{"formula": "cubic RuCu", "sg": "Pm3̄m", "xc": "GGA-PBEsol", "formation energy per atom [eV atom⁻¹]": 0.5}
{"formula": "tetragonal TiTaCo₆", "sg": "P4/mmm", "case": "-1.5% uniaxial strain parallel to [100]", "xc": "GGA-PBEsol", "calculated band gap [eV]": 0.0}